DFT results

formula & symmetry & system & method & remark & result & measured \\
\hline
B1 aluminum nitride (110) & - & 21.5-Å-thick slab & DFT (PBEsol) & - & valence band maximum below the vacuum level 4.58 eV & AlN (P63mc): ionisation energy 9.5 eV (air-exposed epitaxial film, unchanged after sputter and anneal, synchrotron ARUPS) \\
TiNbSi4 & Amm2 & neutral antisite niobium on the titanium sublattice (Nb_Ti), 30-atom supercell, elemental reference states & DFT (PBEsol) & - & defect formation energy 0.61 eV & - \\
B20 manganese monosilicide (001) & P2_13 & 4.5-Å-thick slab & WC & - & D(E) averaged from about 0.2 eV below to about 0.2 eV above E_F 0.627 states/eV per atom; spin polarization near E_F -23.70 %; largest on-site spin moment 2.977 μ_B & - \\
CoAgCu & P3m1 & (11-20) surface, 6.6 Å film & DFT (PBEsol) & not the ground state & D(E) averaged from about 0.2 eV below to about 0.2 eV above E_F 0.868 states/eV per atom; spin polarization near E_F -61.40 %; largest on-site spin moment 1.785 μ_B & - \\
Fe2CoPt (001) & Cmcm & 4.1-Å-thick slab & SevenNet-l3i5 (machine-learned potential) & - & γ_surf 1.44 J/m2 & - \\
ScInN2 & P3m1 & neutral indium vacancy (V_In), -2% biaxial strain in the (0001) plane, 36-atom supercell & DFT (PBEsol) & - & average displacement of first-nearest-neighbor atoms away from the defect site 0.164 Å; max. displacement of host atoms 0.177 Å & - \\
Bi5SbSeTe8 & - & neutral antisite selenium on the tellurium sublattice (Se_Te) (site 2 of 8) in a sheet, 30-atom supercell & HSEsol & doubtful: the reference from which the result counts may be unsound & electron affinity χ 4.63 eV & - \\
PbSn2O3 & P4/nmm & tin-site indium (In_Sn) (site 2 of 2), site fraction 1/8 & SevenNet-l3i5 (machine-learned potential) & doubtful: it includes the strain energy of another functional's geometry & substitution energy E_sub 0.14 eV & - \\
In3PAsSb (11-20) & P3m1 & 8.9-Å-thick slab & DFT (PBE) & - & mean nearest-neighbour distance 2.648 Å; film thickness measured between the outermost atomic centers 7.780 Å; minimum interatomic distance 2.545 Å & - \\
calcium chloride (111) & Fm-3m & 7.6-Å-thick slab & DFT (PBE) & doubtful: it includes the strain energy of another functional's geometry & γ_surf 0.13 J/m2 & - \\
Cd5S2SeTe2 & R3m & - & SevenNet-l3i5 (machine-learned potential) & - & wavenumber of the lowest-lying optical phonon at the Brillouin zone centre (negative if imaginary) 22.01 1/cm & - \\
Ta5Si3 & Fmmm & Ge substituting for Si (10-fold site), 1 in 12 & SevenNet-0 (machine-learned potential) & - & substitution energy E_sub 0.49 eV & - \\
perovskite BaZrS3 & Pnma & neutral Zr vacancy, 40-atom cell, from the pure elements & PET-OMat-S (machine-learned potential) & - & defect formation energy 6.68 eV & - \\
Mg4CdSe5 (11-20) & R3m & 8.5-Å-thick slab & DFT (PBE) & - & mean nearest-neighbour distance 2.548 Å; film thickness measured between the outermost atomic centers 7.059 Å; minimum interatomic distance 2.517 Å & - \\
Ta7W & Im-3m & neutral W vacancy, 32-atom cell, Ta-rich & DFT (PBEsol) & doubtful: it includes the strain energy of another functional's geometry & defect formation energy 3.85 eV & - \\
Cd5Hg2ZnSe8 & P1 & selenium-site sulfur (S_Se) (site 8 of 8), site fraction 1/16 & r2SCAN meta-GGA & - & cell parameter a 4.287 Å; b-axis length 8.229 Å; lattice parameter c 13.36 Å; avg. dopant–NN distance (4 neighbors) 2.561 Å; relative change in volume per atom -0.801 % & - \\
GeBi2Te4 & R-3m & sheet, 2-layer-thick film & rev-vdW-DF2 & - & mean nearest-neighbour distance 3.042 Å; thickness between the outermost atoms 24.89 Å; mean interlayer distance 13.85 Å & - \\
Sn3Ge2 & P4/mbm & - & DFT (PBE) & - & cell parameter a 8.078 Å; lattice parameter c 3.751 Å; ρ 6.802 g/cc; mean nearest-neighbour distance 3.037 Å; minimum interatomic distance 3.017 Å & - \\
Ga3PAs2 & Pmm2 & arsenic-site silicon (Si_As) (site 3 of 3), site fraction 1/8 & DFT-LDA & doubtful & calculated maximum gap around the Fermi energy 0.528 eV & - \\
chalcopyrite AgInS2 & I-42d & (110) surface, 8.2 Å film & PBEsol+D3(BJ) & - & electron affinity χ 4.70 eV & - \\
HfZrTiGeO8 & I-4 & - & DFT (PBE) & - & transverse sound velocity v_t of the polycrystalline aggregate 2.843 km/s; Debye temperature from elastic constants 432.0 K & - \\
TiPdSi2 & Pmc2_1 & - & PET-OMAD-S (machine-learned potential) & - & Hill shear modulus 45.91 GPa; Young's modulus E in the Hill approximation 124.7 GPa & - \\
Sn2SiGe3 & P3m1 & Al substituting for Sn (site 2 of 2), 1 in 8 & DFT (PBE) & - & D(E) averaged from about 0.4 eV below to about 0.4 eV above E_F 0.138 states/eV per atom & - \\
Cu2As (100) & P4/nmm & 9.4-Å-thick slab & DFT (PBE) & - & work function φ 4.80 eV & - \\
MgCdS2 (11-20) & P3m1 & 6.2-Å-thick slab & PET-MAD-S 1.6 (machine-learned potential) & - & γ_surf 0.56 J/m2 & - \\
Mo4SSe3Te4 & P3m1 & tellurium-site bromine (Br_Te) (site 4 of 4), site fraction 1/12 & MACE-MPA-0 (machine-learned potential) & doubtful: it includes the strain energy of another functional's geometry & substitution energy E_sub 0.13 eV & - \\
Li2CuMo2O8 & P-1 & - & DFT (PBE) & - & longitudinal sound velocity v_l (polycrystalline) 4.705 km/s; transverse sound velocity v_t of the polycrystalline aggregate 2.816 km/s; Debye temperature from elastic constants 411.8 K & - \\
thiospinel nickel cobalt sulfide & - & - & MS2 & - & D(E) averaged from about 0.4 eV below to about 0.4 eV above E_F 0.542 states/eV per atom & - \\
Mg2GaAl3O8 & P1 & aluminum-site germanium (Ge_Al) (site 3 of 3), site fraction 1/6 & DFT-LDA & - & calculated maximum gap around the Fermi energy 1.593 eV; calculated HOMO-LUMO gap 0.000 eV & - \\
LiAuSn2 & P-3m1 & (10-10) surface, 15.0 Å film & DFT-LDA & doubtful & work function φ 4.10 eV & - \\
TlSe-type InTlTe2 (101) & - & 5.4-Å-thick slab & DFT (PBEsol) & doubtful: the cells may differ in a second way, such as a distortion that only some of them made, so their differences needn't come from the stated change & calculated E_g 1.18 eV & bulk InTlTe2 (I4/mcm): band gap 0.86 eV (indirect) \\
SnSi2Ge3 & I-4m2 & (100) surface, 4.1 Å film, hydrogen-capped & HSEsol & - & valence band maximum below the vacuum level 5.18 eV & - \\